We ran DFT (PBE) on a (110) slab of rocksalt SnTe in #225 (t_film = 13.6 Å) and found that its computed E_gap is 0.44 eV. As measured, bulk SnTe (Fm-3m) has a band gap of 0.3 eV (0 K).